Computed values

Formula	Space group	Case	Theory	Remark	Result
Sr₆CaSn(BO₃)₆	R-3, rhombohedral	(11-20) surface	r²SCAN	-	specific surface energy 0.97 J/m²
ScTi4N5	Immm	-	r²SCAN	-	r2SCAN square-wire resistivity ρ (w = 8 nm, T = 300 K, any SOC correction included) 26.1 micro-ohm cm; Drude momentum relaxation time of electrons at 300 K in r2SCAN, with any spin-orbit coupling correction included 5.6 fs; phonon contribution to the resistivity at 77 K from Ziman's formula with the r2SCAN functional and any spin-orbit coupling (SOC) correction 1.93 micro-ohm cm; bare plasma frequency from the r2SCAN functional, after any correction for spin-orbit effects 6.08 eV; temperature coefficient of the phonon-limited resistivity at 300 K (r2SCAN, with any spin-orbit correction) 0.435 % per K; ρ_max/ρ_min over crystal directions 1.34
Ni₂GaSbO₆	R3, rhombohedral	-	r2SCAN+DMFT at 600 K with no U on the anions, paramagnetic, at long wavelengths	-	static electronic refractive index (DFT+DMFT) 2.124
InSnBr3	R3c	-	HSE06	-	magnetic moment 0.00 μB/atom
Mg₂WN₃	C2/c, monoclinic	-	r²SCAN	-	mean atomic volume 11.8 A^3/atom
Tc₄FeAl₅	Pmmm, orthorhombic	(105) surface	r²SCAN	-	work function φ 4.40 eV
HfCuSiAs	P4/nmm, tetragonal	-	Meep, on r2SCAN	-	extinction ratio of the wire grid at 365 nm 35.9 dB; pass-axis transmittance of the wire grid at 365 nm 63 %
Y₆RuSe₅	C2/m, monoclinic	(10-1) surface	r²SCAN	-	specific surface energy 0.71 J/m²
antiperovskite Mg3AsN	Pm-3m	-	AMSET without the carriers' screening of phonons (r2SCAN's bands fitted to HSE06's, with spin-orbit coupling)	-	fraction of hole scattering due to polar phonons in the pure crystal at 600 K 99 %; AMSET peak σS² along the most favorable axis divided by σS² along the least favorable axis at equal p-type doping and 600 K 1.0; maximum p-type power factor along the best axis at 600 K from AMSET 7.1 μW/(cm K²); AMSET electrical conductivity at 600 K for a hole concentration of 10¹⁹ cm⁻³ 21 S/cm; hole mobility at p = 10¹⁹ cm⁻³ and 600 K (AMSET) 13 cm²/(V s)
Ni₄SnGeO₈	Immm, orthorhombic	temperature: 300, mass of: Sn, mass: 47.9	Boltzmann equation in r2SCAN+U, with Sn's mass set to 47.9	-	mean relative phonon linewidth at 300 K (BTE, r2SCAN+U, one element's mass changed) 2.05 %; off-diagonal fraction of the phonon thermal conductivity at 300 K in an r2SCAN+U BTE calculation with the mass of one atomic species changed 4.37 %; 4ph share of the total scattering rate of heat-carrying phonons at 300 K (r2SCAN+U phonon BTE, mass substitution on one element) 3.8 %; phonon MFP at 50% κL accumulation at 300 K from the r2SCAN+U BTE with the atomic mass of one element modified 36.5 nm
LiBeB	P2₁/m, monoclinic	-	r2SCAN+rVV10	-	modulus of elasticity in shear 62 GPa; Young's modulus E 135 GPa
CaZrTi₂O₇	P-1, triclinic	-	r²SCAN	-	ε∞ (r2SCAN) 5.19
Cu2CdSiSeS3	Cm	temperature: 300, mass of: Cd, mass: 65.4	Boltzmann equation in r2SCAN, with Cd's mass set to 65.4	-	coherence fraction κC/(κP + κC) at 300 K from r2SCAN BTE calculations with one element's mass modified 2.89 %; r2SCAN BTE 4ph share of heat-carrying phonon scattering at T = 300 K with mass substitution on one element 14.3 %; mean free path above which phonons carry half of the heat at 300 K (Boltzmann transport equation, r²SCAN, altered mass for one element) 127.1 nm; BTE-calculated LTC along the a axis at 300 K using r2SCAN with one element assigned a different mass 4.51 W/(m K); r2SCAN lattice thermal conductivity κ_lat in the b direction at 300 K from the Boltzmann transport equation with one element's mass altered 4.12 W/(m K); phonon thermal conductivity in the c direction at 300 K from the BTE with r2SCAN force constants and one element assigned a different mass 3.89 W/(m K)
Ag₂SnTe₂Se	Cc, monoclinic	-	r²SCAN	-	enthalpy of formation -0.19 eV atom⁻¹
CaLaFeVO₆	Pc, monoclinic	-	r²SCAN	-	theoretical band-gap energy 0.00 eV
CaFe2O4-type BaGd₂O₄	-	-	r²SCAN	without scattering by spins	r2SCAN phonon thermal conductivity in the a direction at 300 K from Boltzmann transport theory 3.36 W/(m K); BTE-calculated b-direction phonon thermal conductivity κph at 300 K in r2SCAN 7.15 W/(m K); κL,c(300 K) from DFT (r2SCAN) + phonon BTE 2.99 W/(m K); direction-averaged phonon thermal conductivity of the isotopically pure crystal at 300 K from the Boltzmann transport equation with r2SCAN 4.54 W/(m K); κL along the highest-κ direction at 300 K (r2SCAN, BTE) 7.15 W/(m K)
InGeS₃	R-3, rhombohedral	(0001) surface	r²SCAN	-	specific surface energy 0.04 J/m²
Ba₄Ta₂O₉	P-62m, hexagonal	-	r2SCANh	-	theoretical band-gap energy 4.79 eV
TbScGe	I4/mmm, tetragonal	-	r2SCAN, for the best-conducting or the mean polarisation	above a zero of ε1 at 0.69 eV that is too damped to count	lowest plasmon resonance energy (max-conductivity or avg. polarization) 14.70 eV
TiW₇	P4/mmm, tetragonal	-	Meep, on r2SCAN	-	extinction ratio of the wire grid at 365 nm 38.2 dB; pass-axis transmittance of the wire grid at 365 nm 64 %
monazite-type LaAsO4	P21/c	-	HSE06	-	highest principal lattice thermal conductivity at 300 K from the Peierls–Boltzmann equation with the HSE06 hybrid functional 2.78 W/(m K)
GeTe₃	P2₁/c, monoclinic	-	HSEsol	-	theoretical band-gap energy 0.67 eV
CdGa₄As₄S	R3m, rhombohedral	-	r2SCANh	-	theoretical band-gap energy 1.38 eV
Tl₂SnP₂S₆	P-3m1, trigonal	-	r2SCAN+rVV10	-	theoretical band-gap energy 0.67 eV